Simulation summary

crystal	space group	system	theory	remark	result
a-InZnO (In:Zn = 2:1)	-	O atom (neighbours In at 2.07 Å (which has 5 O), In at 2.08 Å (6 O), In at 2.08 Å (5 O)), defect-free, quenched sample 5, 1 eV broadening, energy scale calibrated to ZnO's measured peak	LAK with a full core hole on r2SCAN geometries	not checked against measurements; a learned potential made the glass	peak cross-section of the O K-edge absorption (1st of 4 peaks) 0.94 Mb; peak cross-section of the O K-edge absorption (2nd of 4 peaks) 0.68 Mb; peak cross-section of the O K-edge absorption (3rd of 4 peaks) 0.64 Mb; peak cross-section of the O K-edge absorption (4th of 4 peaks) 0.36 Mb
amorphous In-Ga-Zn oxide (In:Ga:Zn = 2:3:1)	-	Ga atom (neighbours O at 1.88, 1.91 and 1.91 Å; nearest metal Zn at 2.66 Å; 3.56 Å from the defect) with the most spin in its sphere at an O vacancy holding one H (charge 0; as H on metal; the missing O was bonded to 1 In, 2 Ga and 1 Zn; nearest metals Ga at 1.8 Å, Ga at 2.2 Å, In at 2.4 Å, Zn at 2.9 Å and Ga at 3.6 Å)	HSE06 on r2SCAN geometries	a learned potential made the glass; it may ionize in a larger cell; this form is never the stable one in HSE06	net s spin on the atom (in its PAW sphere) 0.163 electrons; net p spin on the atom (in its PAW sphere) 0.079 electrons; net d spin on the atom (in its PAW sphere) 0.011 electrons
amorphous indium gallium zinc oxide with an atomic ratio of In:Ga:Zn = 1:4:1	-	O atom (bonded to 2 Ga and 1 Zn; 3.00 Å from the defect) at an O vacancy (charge 0; the missing O was bonded to 3 Ga; nearest metals Ga at 2.2 Å, Ga at 2.3 Å, Ga at 2.3 Å, Zn at 2.8 Å and Ga at 3.1 Å)	LAK on r2SCAN geometries	such values missed their lab check; a learned potential made the glass; includes a lasting rearrangement of the glass	quadrupole coupling C_Q of ¹⁷O 4.72 MHz
parallel-aligned CdCl₂ homobilayer with AbC/AbC registry	-	sites lettered from the bottom, anions in capitals	r2SCAN+rVV10	not checked against measurements	calculated band gap 4.45 eV
rock-salt SrO with 1 Ba for Sr in 16 formula units	-	stress-free, space group Im-3m	HSE06 on r2SCAN+rVV10 geometries	not checked against measurements	calculated band gap 4.57 eV
rutile titanium dioxide	-	Ni_Ti, net spin 1 μB at charge +1 and 0 μB at charge 0	HISS	one charge is never the lowest (negative U); the spin is unsure; the same atoms are lower as another defect; a lower electronic state was found; depends on the cell's size; from an extrapolated curve; such values missed their lab check	relaxation energy (charge +1, from the geometry of charge 0) 1.36 eV; Huang Rhys factor (charge +1, from the geometry of charge 0) 35
4H-SiC(0001) surface with one OH bonded to each topmost Si atom	-	C atom (bonded to 3 H and Al; one of 2 alike) of intact adsorbed AlMe2(OiPr), coverage 1.02 per nm²	r2SCAN ΔSCF on r2SCAN+rVV10 geometries	not checked against measurements; an idealized termination	core-level C 1s binding-energy shift (relative to C bonded to 3 H and Al in gaseous AlMe2(OiPr)) -1.78 eV; initial-state part of the C 1s shift (relative to C bonded to 3 H and Al in gaseous AlMe2(OiPr)) -0.70 eV; final-state (screening) part of the C 1s shift (relative to C bonded to 3 H and Al in gaseous AlMe2(OiPr)) -1.08 eV
alpha-tellurium dioxide	P4₁2₁2	Se_O	HSE06	the host's gap may be too narrow	transition level above valence band (+2/0) 1.41 eV; transition level below conduction band (+2/0) 2.78 eV; transition level above valence band (0/-2) 3.22 eV; transition level below conduction band (0/-2) 0.97 eV
tantalum trialuminide	I4/mmm	D022 structure, under a constant hydrostatic tension of 2 GPa, in tension along [001], other stresses relaxed, stress and strain counted from the hydrostatic state	r2SCAN	past the first instability in r2SCAN	transverse strain (perpendicular to the load and to [100], at 30% tensile strain) -1.8 %
cubic SrTiO₃ (Pm-3m) containing 2.1×10²¹ cm⁻³ substitutional Cl on O sites (4.17% site fraction)	-	periodic array of neutral dopants, at the undoped r2SCAN lattice	r2SCAN	the same calculation in HSE06 missed its lab check; forms that distort the whole host were lower	change from spin-orbit coupling in the optical effective mass (undoped host with as many electrons in rigid bands) 0.0 %
cassiterite (tin dioxide)	-	(N_O–N_O) defect complex, charge +2, spin 1, about C1 symmetry, nucleus: O with 3 Sn at 2.06 Å, 3.61 Å from the atom with the most spin	HSE06	-	principal ¹⁷O hyperfine value (smallest in size) -3.76 MHz; principal ¹⁷O hyperfine value (middle in size) -4.28 MHz; principal ¹⁷O hyperfine value (largest in size) -11.4 MHz; core-polarization part of the isotropic ¹⁷O hyperfine coupling 2.07 MHz
Ag_Cu at the θ-CuAl₂(001) (Al-terminated)/bilayer-graphene coincidence interface	-	one solute atom per 1.08 nm², matched at 3:20 surface cells, rotated by 15°, graphene strained by 3.5% and -0.4%	rev-vdW-DF2	not checked against measurements; an idealized interface, with no sites tried inside the graphene	segregation energy from a substitutional site in bulk CuAl2 (negative if bound) (most stable site) -0.34 eV